First-principles data

## Ga$_{3}$Ni [Cmmm]
r2SCAN results
modulus of rigidity: 57 GPa
E: 145 GPa

## Hf$_{3}$Ni$_{2}$ScSi$_{4}$ [Cm]
r2SCAN results
modulus of rigidity: 94.2 GPa
E: 237 GPa

## AlCuGe$_{2}$Mg$_{2}$ [P$\bar{4}$m2]
PBE results
modulus of rigidity: 15 GPa
E: 41 GPa

## Ba(OH)Br·2H2O [P4/nmm]
r2SCAN+rVV10 results
modulus of rigidity: 14 GPa
E: 37 GPa

## F$_{6}$MgSnSr [Pmn2$_{1}$]
r2SCAN+rVV10 results
modulus of rigidity: 21 GPa
E: 53 GPa

## AlN$_{2}$Sc$_{6}$Zn [Fm$\bar{3}$m]
r2SCAN results
modulus of rigidity: 93.8 GPa
E: 221 GPa

## NiMn2F6 [P-31m]
r2SCAN+U results
modulus of rigidity: 39 GPa
E: 103 GPa

## N$_{2}$NdSc [R$\bar{3}$m]
PBE results
modulus of rigidity: 106 GPa
E: 260 GPa

## monoclinic OTi
r2SCAN+U results
modulus of rigidity: 110 GPa
E: 275 GPa

## Lu$_{2}$Os$_{3}$Re [P6$_{3}$/mmc], spin polarisation off
r2SCAN results
modulus of rigidity: 51 GPa
E: 143 GPa

## cinnabar HgTe
r2SCAN+rVV10 results
modulus of rigidity: 14 GPa
E: 36 GPa
experimental value: HgTe (F-43m): shear modulus = 14.6 GPa (290 K, Hill average from single-crystal stiffnesses), Young's modulus = 39.4 GPa (290 K, Hill average from single-crystal stiffnesses)

## Be2As2O7 [P-31m]
r2SCAN+rVV10 results
modulus of rigidity: 60 GPa
E: 155 GPa

## SrAgSeF [P4/nmm]
r2SCAN+rVV10 results
modulus of rigidity: 31 GPa
E: 79 GPa

## B2 RuSi
r2SCAN results
modulus of rigidity: 119 GPa
E: 313 GPa

## Mg$_{3}$N$_{4}$U [I4/mmm]
r2SCAN results
modulus of rigidity: 106 GPa
E: 261 GPa

## O$_{6}$SrV$_{2}$ [Cmce]
r2SCAN+rVV10 results
modulus of rigidity: 17 GPa
E: 41 GPa

## Pa$_{4}$S$_{5}$V [R$\bar{3}$m]
r2SCAN results
modulus of rigidity: 45 GPa
E: 119 GPa

## OsTh$_{2}$ [I4/mcm]
r2SCAN results
modulus of rigidity: 16 GPa
E: 46 GPa

## MoO$_{8}$V$_{2}$ [P2$_{1}$/m]
r2SCAN+rVV10 results
modulus of rigidity: 45 GPa
E: 116 GPa

## RhPd2Be3 [P4/mmm]
r2SCAN results
modulus of rigidity: 104 GPa
E: 264 GPa

## Cr2O3F [Amm2]
r2SCAN+U results
modulus of rigidity: 99 GPa
E: 256 GPa

## Cu2SiSe3 [Cc]
r2SCAN+rVV10 results
modulus of rigidity: 32 GPa
E: 83 GPa

## CuFSSr [P4/nmm]
r2SCAN results
modulus of rigidity: 37 GPa
E: 95 GPa

## MnRu$_{2}$Sb [P4/mmm]
r2SCAN results
modulus of rigidity: 99 GPa
E: 255 GPa

## Be$_{4}$Ir$_{3}$LaPt [Imm2], spin polarisation off
r2SCAN results
modulus of rigidity: 73.4 GPa
E: 186 GPa

## MnV [Cmmm]
r2SCAN results
modulus of rigidity: 79 GPa
E: 188 GPa

## LuThBi [P4/nmm]
r2SCAN+rVV10 results
modulus of rigidity: 31.2 GPa
E: 82.4 GPa

## ClF$_{7}$Sn$_{2}$ [P$\bar{4}$m2]
r2SCAN+rVV10 results
modulus of rigidity: 23 GPa
E: 55 GPa

## AlNi$_{6}$W [P4/mmm]
r2SCAN results
modulus of rigidity: 104 GPa
E: 270 GPa

## Tc2Be3B [P63/mmc]
r2SCAN results
modulus of rigidity: 161 GPa
E: 399 GPa

## Lu2Rh6B [Fm-3m]
r2SCAN results
modulus of rigidity: 93 GPa
E: 241 GPa

## TlGdSe2 [#166]
r2SCAN results
modulus of rigidity: 24 GPa
E: 61 GPa